DFT results

PBEsol ΔSCF on r2SCAN+rVV10 geometries gives a C atom (bonded to H, N and C; one of 2 alike) of intact adsorbed pyridine on bare β-Ga2O3 (010) surface (coverage 0.73 per nm²) (remark: its lab check passed, but had no case like this; the surface is metastable, as it has a lower form) a binding energy Eb of the carbon 1s level with respect to the vacuum level of the surface without adsorbates (calibrated to one measured line) of 292.14 eV.
r2SCAN ΔSCF on r2SCAN+rVV10 geometries gives a C atom (bonded to 3 H and Si) of intact adsorbed SiMe3Cl on F/AlN(0001) at θ = 0.75 F per surface Al (coverage 1.00 per nm²) (remark: its lab check passed, but had no case like this; the slab has an unscreened polarization field; the slab's own field lowers the top's lines by roughly 0.55 eV against the substrate's; at best metastable, as a reacted form is lower; a bond of the surface opens) a binding energy Eb of the carbon 1s level with respect to the vacuum level of the surface without adsorbates (calibrated to one measured line) of 290.73 eV.
r2SCAN ΔSCF on r2SCAN+rVV10 geometries predicts that a C atom (bonded to H and 2 C) of intact adsorbed acetylacetone (enol) on aminated (001) surface of monoclinic HfO2 with 3.8 bridging NH2 and 3.8 bridging OH groups per nm² (coverage 0.95 per nm²) (remark: its lab check passed, but had no case like this; the surface is metastable, as it has a lower form; at best metastable, as a reacted form is lower) has a binding energy Eb of the carbon 1s level with respect to the vacuum level of the surface without adsorbates (calibrated to one measured line) of 289.88 eV.
PBEsol ΔSCF on r2SCAN+rVV10 geometries predicts that a C atom (bonded to O and 2 C, and to Mo of the surface; one of 2 alike) of intact adsorbed 2,2,6,6-tetramethyl-3,5-heptanedione (enol) on pristine Mo(110) (coverage 0.65 per nm²) (remark: its lab check passed, but had no case like this) has a C 1s binding energy (referenced to the Fermi level, calibrated to one measured line) of 285.31 eV.
r2SCAN ΔSCF on r2SCAN+rVV10 geometries predicts that a C atom (bonded to 2 C and N) of intact adsorbed aniline on bare β-Si3N4 (10-10) surface (coverage 0.76 per nm²) (remark: its lab check passed, but had no case like this; at best metastable, as a reacted form is lower; a bond of the surface opens; less sure, as electrons probably drifted into a level that the hole pulls down) has a binding energy Eb of the carbon 1s level with respect to the vacuum level of the surface without adsorbates (calibrated to one measured line) of 292.96 eV.
PBEsol ΔSCF on r2SCAN+rVV10 geometries predicts that a C atom (in a molecule with no bond to the surface; bonded to 3 H and O; 7.3 Å above the adsorbate-free surface's top heavy atom) of intact adsorbed Hf(OMe)4 on Ru(0001), with a full layer of H in fcc hollows (coverage 0.99 per nm²) (remark: its lab check passed, but had no case like this; the hole is probably overscreened in this small cell; a charge-transfer final state, so the main line may lie higher) has a C 1s binding energy (referenced to the Fermi level, calibrated to one measured line) of 287.38 eV.
r2SCAN ΔSCF on r2SCAN+rVV10 geometries predicts that a C atom (bonded to 3 H, and to Si of the surface) of intact adsorbed CH3 on clean C54-TiSi2(001) (coverage 0.64 per nm²) (remark: its lab check passed, but had no case like this; the thin slab distorts; the surface is metastable, as it has a lower form) has a C 1s binding energy (referenced to the Fermi level, calibrated to one measured line) of 284.32 eV.
r2SCAN ΔSCF on r2SCAN+rVV10 geometries predicts that a C atom (bonded to H, 2 C and Co; one of 5 alike) of intact adsorbed CoCp(CO)2 on clean monoclinic ZrO2(-111) surface (coverage 0.75 per nm²) (remark: its lab check passed, but had no case like this; less sure, as electrons probably drifted into a level that the hole pulls down) has a binding energy Eb of the carbon 1s level with respect to the vacuum level of the surface without adsorbates (calibrated to one measured line) of 289.59 eV.
r2SCAN ΔSCF on r2SCAN+rVV10 geometries predicts that a C atom (in CH3; bonded to 3 H, and to Pd of the surface) of the adsorbed product of the step AlMe3 → AlMe2* + Me* on bare Pd(111) (coverage 0.95 per nm²) (remark: its lab check passed, but had no case like this; the product may have lower forms) has a C 1s binding energy (referenced to the Fermi level, calibrated to one measured line) of 282.94 eV.
r2SCAN ΔSCF on r2SCAN+rVV10 geometries predicts that a C atom (in C2H4O; bonded to H, O and C, and to C of the surface) of reacted MeCHO (turned into C3H7O (with CH3 from the slab, on Si)) on amorphous SiO2 slab with 2.1 –OSiMe3/nm² and 2.1 OH/nm² on its surface (coverage 0.69 per nm²) (remark: its lab check passed, but had no case like this; one small patch, and a learned potential made the glass; the surface is metastable, as it has a lower form; other products may be lower) has a binding energy Eb of the carbon 1s level with respect to the vacuum level of the surface without adsorbates (calibrated to one measured line) of 291.32 eV.
PBEsol ΔSCF on r2SCAN+rVV10 geometries gives a C atom (in C3H7O; bonded to 3 H and C; one of 2 alike) of reacted acetone (turned into C3H7O (with H from the slab, on Si)) on Si(111) slab with every first-layer Si singly terminated by H (coverage 0.87 per nm²) (remark: other products may be lower) a binding energy Eb of the carbon 1s level with respect to the vacuum level of the surface without adsorbates (calibrated to one measured line) of 289.45 eV.
HSE06 ΔSCF on r2SCAN+rVV10 geometries predicts that a C atom (bonded to 2 F and C; C-F 1.30 Å, C-C 1.33 Å) of intact adsorbed hexafluorobutadiene on amorphous Al2O3 surface at a coverage of 7.2 F atoms per nm² (coverage 0.90 per nm²) (remark: its lab check passed, but had no case like this; one small patch, and a learned potential made the glass; the surface is metastable, as it has a lower form) has a binding energy Eb of the carbon 1s level with respect to the vacuum level of the surface without adsorbates (calibrated to one measured line) of 297.07 eV.